formula	space group	theory	result
trigonal IrTiBaO6	P312	r2SCAN	conduction-band effective mass parallel to the ab plane 5.0 m_0; electron effective mass along the c axis 3.1 m_0
hexagonal AlFeLiH6	P6_3	r2SCAN	conduction-band effective mass parallel to the ab plane 0.92 m_0; electron effective mass along the c axis 1.0 m_0
rhombohedral RhY7Br12	R-3	r²SCAN+rVV10	conduction-band effective mass parallel to the ab plane 5.0 m_0; electron effective mass along the c axis 2.1 m_0
K2CaZn2Se4	C2/m	r²SCAN+rVV10	electron effective mass along the b axis 0.21 m_0; effective mass of electrons at an angle of 5° to the crystallographic a axis 0.28 m_0; me* (5° from c*) 0.29 m_0
trigonal HgMgS2	P3m1	r2SCAN	conduction-band effective mass parallel to the ab plane 0.18 m_0; electron effective mass along the c axis 0.13 m_0
BiBeF5	C2/c	r2SCAN	conduction-band effective mass along the [101] axis 0.30 m_0; electron effective mass along the b axis 4.0 m_0; conduction-band effective mass along the [10−1] axis 9.6 m_0
monoclinic Bi3Li2KS6	C2/m	r2SCAN	electron effective mass along the b axis 0.21 m_0; effective mass of electrons at an angle of 24° to [101] 0.26 m_0; effective mass of electrons at an angle of 15° to [10−1] 2.2 m_0
monoclinic C18H8Ag3N3O3	C2/c	r²SCAN+rVV10	electron eff. mass (16° off the (100) normal) 1.6 m_0; electron effective mass along the b axis 5.9 m_0; electron effective mass me* at 16° from c 6.2 m_0
trigonal HfNaRbCl6	P-31c	r²SCAN+rVV10	conduction-band effective mass parallel to the ab plane 13 m_0; electron effective mass along the c axis 17 m_0
triclinic W2CuYO8	P-1	r2SCAN	effective mass of electrons (37° from the normal to the a–c plane) 1.1 m_0; electron effective mass me* at 20° from c 1.5 m_0; electron eff. mass (7° off the (100) normal) 6.3 m_0
triclinic PdCoSr2O6	P-1	r²SCAN+U	effective mass of electrons at an angle of 14° to [1−10] 3.6 m_0; effective mass of electrons at an angle of 19° to [110] 13 m_0; electron effective mass me* at 10° from c 31 m_0
orthorhombic CoYbO3	-	r²SCAN+U	electron effective mass along the b axis 11 m_0
Mg2P2Se6	C2/m	r²SCAN+rVV10	electron effective mass along the b axis 0.44 m_0; electron effective mass me* along the a direction 0.45 m_0; effective electron mass along c* 2.5 m_0
monoclinic PaMg3Li2Se6	C2/m	r2SCAN	effective mass of electrons at an angle of 2° to the crystallographic a axis 3.8 m_0; electron effective mass along the b axis 4.2 m_0; me* (2° from c*) 34 m_0
tetragonal Ca4AsS2Cl	I4/mmm	r2SCAN	conduction-band effective mass parallel to the ab plane 0.39 m_0; electron effective mass along the c axis 0.53 m_0
orthorhombic ZrCaF6	Cmme	r2SCAN	electron effective mass along the b axis 5.6 m_0; electron effective mass me* along the a direction 9.1 m_0
monoclinic CuCs2AsO4	P2_1/m	r2SCAN	me* (9° from c*) 0.52 m_0; electron effective mass along the b axis 0.67 m_0; effective mass of electrons at an angle of 9° to the crystallographic a axis 0.79 m_0
Cu2CdO4	I41/amd	r2SCAN	conduction-band effective mass parallel to the ab plane 1.0 m_0; electron effective mass along the c axis 45 m_0
tetragonal MgCu2Br4	I-42m	r²SCAN+rVV10	conduction-band effective mass parallel to the ab plane 0.28 m_0; electron effective mass along the c axis 0.29 m_0
monoclinic Zn2Si2SbAs3	C2	r2SCAN	electron effective mass along the b axis 0.16 m_0; electron effective mass me* at 22° from c 0.16 m_0; electron eff. mass (22° off the (100) normal) 0.21 m_0
Sr2CuO2ICl	I4mm	r²SCAN+rVV10	conduction-band effective mass parallel to the ab plane 0.75 m_0
monoclinic CrPaP2O8	C2/m	r²SCAN+U	electron effective mass along the b axis 30 m_0; effective mass of electrons at an angle of 5° to the crystallographic a axis 41 m_0
tetragonal NpSr4N5	I4	r2SCAN	conduction-band effective mass parallel to the ab plane 20 m_0; electron effective mass along the c axis 47 m_0
orthorhombic Sn2CaBaO6	Pmc2_1	r2SCAN	electron effective mass along the c axis 0.34 m_0; electron effective mass me* along the a direction 0.37 m_0; electron effective mass along the b axis 0.41 m_0